[DFT (PBE)] ScGa5N6 (space group P3m1): electron effective mass = 0.19 electron masses
[PBE+D3+SOC] Zn4SSeTe2 (space group Pm), 1.5 GPa: electron effective mass = 0.11 electron masses
[DFT (r2SCAN)] KLaHf2O6 (space group P4/mmm) (remark: doubtful): electron effective mass = 1.15 electron masses
[DFT (PBEsol)] AlNbO4 (space group P-4m2) (remark: doubtful): electron effective mass = 0.68 electron masses
[PBE+D3] Ge2N2O (space group Imm2), -3% uniaxial strain along [010]: electron effective mass = 0.33 electron masses
[DFT (r2SCAN)] Ba2PbSnO6 (space group I4/m), at 6 GPa: electron effective mass = 0.27 electron masses
[DFT (PBE)] Zn2MgO3 (space group P3m1), in the CdZn2O3 lattice: electron effective mass = 0.20 electron masses
[r2SCAN+rVV10] PbTiBa2O6 (space group Amm2), [100] axis strained uniaxially by -4.5%: electron effective mass = 0.72 electron masses
[GLLB-SC] Li9P2N (space group R-3m), -1.5% biaxial strain in the (10-10) plane (remark: doubtful): electron effective mass = 0.43 electron masses
[DFT (r2SCAN)] Lu2S3 (space group R-3c) (remark: doubtful): electron effective mass = 0.91 electron masses
[LAK] BiSb5Se9, nanosheet, uniaxial ΔL/L0 = +0.8% along the in-plane direction orthogonal to a shortest lattice vector: electron effective mass = 0.15 electron masses
[mBJ] LiNbO2 (space group P63/mmc), at 1.5 GPa: electron effective mass = 1.86 electron masses